First-principles data

Task: estimate the DFT-r2SCAN result for K3AuSe2 (R-3c, #167).
Answer: ε_inf 3.59

Q: What does r2SCAN+U give for MgNiF4 (Cmmm)?
A: The atomic volume is 11.0 Å^3/atom.

Q: What does r2SCAN with independent particles and HSE06's gap, where absorption reaches 1 per μm give for Ca3MgTiN4 (Pnna, #52)?
A: The photon energy at which the absorption coefficient reaches 1 μm⁻¹ is 3.48 eV.

Q: What does DFT-HSE06 give for Na3LuF6 (Cm, #8)?
A: The calculated direct gap Eg^dir is 8.69 eV.

Q: What does r2SCAN, for the best-conducting or the mean polarisation give for Na3Pt2B (P4/mbm, #127) (remark: above a zero of ε1 at 1.41 eV that is too damped to count)?
A: The lowest plasmon energy (best-conducting or mean polarization) is 7.53 eV.

Q: What does DFT-HSE06 give for CsAlMo2O8 (P-3m1)?
A: The calculated band-gap energy is 5.59 eV.

Q: What does DFT-r2SCAN give for ErScO3 (P63cm, #185) (temperature: 300)?
A: The lattice thermal conductivity along the most conductive direction at 300 K (BTE, r2SCAN) is 10.88 W/mK, the average lattice thermal conductivity κL at 300 K without isotope scattering (Boltzmann transport equation, r2SCAN) is 10.51 W/mK, the τ_4ph⁻¹/τ_tot⁻¹ for heat-carrying modes (r2SCAN-BTE, T = 300 K) is 4 % and the Λ50 at 300 K (phonon BTE, r2SCAN) is 87.5 nm.

Task: estimate the G0W0@r2SCAN, before the exciton result for K2HfAs2O6 (R-3m, #166).
Answer: calculated G0W0 band gap without excitonic effects 5.91 eV

Task: estimate the DFT-HSE06 result for half-Heusler LiZnAs (F-43m, #216).
Answer: calculated direct gap Eg^dir 1.52 eV
Experimentally, it has a band gap of 1.5 eV (direct).

Task: estimate the DFT-r2SCAN result for LiPdAl2 (Fm-3m, #225).
Answer: r.m.s. velocity on the Fermi surface 11.49 10⁵ m/s

Task: estimate the DFT-PBEsol result for RbTaO3 (R3m, #160).
Answer: mass density 7.98 g/cc

Task: estimate the r2SCAN, of the electrons alone, at long wavelengths result for Li8SnO6 (R-3, #148).
Answer: birefringence 0.020 and index of refraction 1.749

Task: estimate the r2SCAN+rVV10 result for CaGa4O7 (C2/c, #15).
Answer: net magnetization 0.00 μB/atom

Q: What does r2SCAN+rVV10 give for PdOsAs2Se2 (P21, #4)?
A: The εs is 37.1.

Q: What does r2SCAN+rVV10 give for Zr2PCl2 (P-3m1, #164)?
A: The largest minus smallest principal plasma frequency is 4.91 eV.

Q: What does DFT-r2SCAN give for CaScOsH6 (F-43m, #216)?
A: The formation energy is -0.54 eV/atom.

Task: estimate the DFT-PBEsol result for AuCdSn (F-43m).
Answer: phonon contribution to the resistivity at T = 300 K along the best-conducting axis 8.14 micro-ohm cm, resistivity anisotropy ρ_max/ρ_min 1.00, electron-phonon resistivity at 77 K in the Ziman approximation 1.70 micro-ohm cm, relative temperature coefficient of the electron-phonon resistivity, d(ln ρ)/dT, at 300 K 0.34 % per K, electron momentum relaxation time at 300 K (Drude model) 13.3 fs and unscreened plasma energy ħω_p calculated with the PBEsol functional 6.73 eV

Task: estimate the DFT-r2SCAN result for MgZnTh2N4 (Pmc21, #26).
Answer: atomic volume 13.8 Å^3/atom

Task: estimate the G0W0 with the Bethe-Salpeter equation (from r2SCAN) result for CsBeVO4 (F-43m, #216) (remark: estimated for the indirect exciton, with the direct one at 3.93 eV).
Answer: calculated optical gap E_opt from G_0W_0 plus the Bethe-Salpeter equation 3.78 eV

Q: What does DFT-r2SCAN give for Li2CaIr2 (I4/mmm, #139)?
A: The maximum on-site magnetic moment is 0.62 μ_B, the saturation magnetic polarisation Js is 0.19 T, the absolute DOS spin polarization at EF is 50 % and the energy advantage of parallel spin alignment over the best alternative arrangement is 10 meV per magnetic atom.

Q: What does DFT-r2SCAN give for Li4RuH5 (I4/m, #87)?
A: The bulk resistivity at room temperature is 15.4 micro-ohm cm.

Q: What does DFT-HSE06 give for YInS2 (R-3m, #166)?
A: The calculated direct gap Eg^dir is 2.75 eV.

Q: What does TASK give for GaF2 (Cmc21, #36)?
A: The calculated Eg^dir − Eg (TASK) is 0.29 eV.

Task: estimate the r2SCAN+rVV10 result for Cs3Sc2Cl9 (R-3c, #167) (remark: without LO-TO splitting).
Answer: maximum zone-center phonon frequency (no LO-TO splitting) 353 cm^-1